First-principles data

Crystal, Symmetry, Case, Method, Remark, Result
SiC, F-43m, "O on C's site at the Si core of the 90° Shockley partial, Burgers vector 1/6⟨112⟩, line along ⟨110⟩, glide plane (111), core structure: glide set, with the double-period reconstruction, one defect per 12.3 Å of line", dielectric-dependent r2SCAN hybrid on r2SCAN geometries, the same calculation in r2SCAN missed its lab check in Si, binding energy to the dislocation in charge state +2 (positive = attractive) 0.81 eV
Si, Fd-3m, "interstitial Mo at the perfect screw dislocation, Burgers vector 1/2⟨110⟩, line along ⟨110⟩, core structure: glide set, reconstructed with a double period, one defect per 15.4 Å of line", HSE06 on r2SCAN geometries, the same calculation in r2SCAN missed its lab check, "Eb to the dislocation (Eb > 0 attractive), EF − E_VBM = 0.22 eV 0.64 eV; Eb to the dislocation (Eb > 0 attractive), EF − E_VBM = 0.95 eV 0.73 eV"